Measurements on MnO2 (pyrolusite, P42/mnm) find a static permittivity of 12.8 (at 1 MHz). Within r²SCAN+U and HSE06, hollandite-type MnO₂ is found to have a static dielectric constant of 12.6. ZnGe2F6 (C2/c) was studied in r²SCAN and r²SCAN+rVV10, where its static dielectric constant equals 6.1. When HfO2 (phase not stated) is measured, the static permittivity is 25 (298 K). orthorhombic-I HfO2 (Pbca) was studied in r²SCAN, where its static dielectric constant equals 20.7. InPS₄ (I4̄, tetragonal) was studied in r²SCAN, where its static dielectric constant equals 8.5. NbSiO₄ (I4₁/amd, tetragonal) was studied in r²SCAN and HSE06, where its static dielectric constant equals 10.2. Within r²SCAN, Ru₂SeS₃ (P2₁, monoclinic) is found to have a static dielectric constant of 18.5. Within r²SCAN, BeCdSi₂As₄ (I4̄, tetragonal) is found to have a static dielectric constant of 12.3. Within r²SCAN and HSE06, EuTaO₄ (C2/c, monoclinic) is found to have a static dielectric constant of 18.8. olivine-type Mg₂SiS₄ was studied in r²SCAN, where its static dielectric constant equals 9.0. MnTiTeO₆ (P3̄1c, trigonal) was studied in r²SCAN+U and HSE06, where its static dielectric constant equals 16.7. Within r²SCAN, Cu₃NbTeSe₃ (R3m, rhombohedral) is found to have a static dielectric constant of 7.7. Within r²SCAN and HSE06, LiYbF₄ (I4₁/a, tetragonal) is found to have a static dielectric constant of 7.6.